Ge₂La₂OY₂ [I4/mmm, no. 139] by DFT-r2SCAN => density of states within about 0.2 eV of the Fermi level 0.961 states/eV per atom
(112̄0) calcium nitride hydride surface [R3̄m, no. 166], slab thickness = 7.1 Å by DFT-r2SCAN => electron affinity 1.4 eV
S₃Sn₂Tl₂ [C2/c, no. 15], neutral S vacancy (2-fold site), supercell of 28 atoms by DFT-r2SCAN => computed widest gap near the Fermi level 0.469 eV, computed gap between filled and empty levels 0.469 eV
(001) Pt₄Rh₅ surface [I4/mmm, no. 139], slab thickness = 5.8 Å by DFT-r2SCAN => mean distance to the nearest neighbour 2.660 Å, distance between the film's outermost nuclei 3.778 Å, shortest distance between two atoms 2.643 Å
Ga₃InSe₂Te₂ [Cm, no. 8] by HSE06+D3 => mean spacing of the layers 8.489 Å
(101) CuDyOSe surface [P4/nmm, no. 129], slab thickness = 3.5 Å by DFT-r2SCAN (remark: not the ground state; doubtful: the cell isn't fully relaxed) => density of states within about 0.2 eV of the Fermi level 0.750 states/eV per atom, spin polarisation near the Fermi level -87.88 %, largest spin moment on one atom 4.738 μB
Al₂BiLaO₆ [Imm2, no. 44], Ti on the Bi site, 1-in-4 replacement by DFT-r2SCAN (remark: doubtful) => computed widest gap near the Fermi level 2.166 eV
double perovskite Ba₂O₆SbSc, S on the O site, 1-in-24 replacement by DFT-r2SCAN => mean distance from the doped site to its 2 nearest neighbours 2.321 Å, change in volume per atom 3.362 %
(110) Sc₂TiZn₃ surface [P4/mmm, no. 123], slab thickness = 6.9 Å by DFT-PBEsol => surface energy 1.6 J/m2
BiLuO₆Sr₂ [C2/m, no. 12], Hf on the Lu site, 1-in-4 replacement by DFT-r2SCAN (remark: doubtful) => net spin moment of the cell 0.335 μB, largest spin moment on one atom 0.030 μB
Br₂Cl₂Hf [P2/c, no. 13] by r2SCAN+D3(BJ) => lattice constant c 6.167 Å, density 4.545 g/cm³, mean distance to the nearest neighbour 2.459 Å, β of the conventional cell 103.7 °, mean distance from Hf to its 6 nearest neighbours 2.519 Å
(010) CoZr₄ surface [Ibam, no. 72], slab thickness = 6.3 Å by DFT-r2SCAN => work function 3.6 eV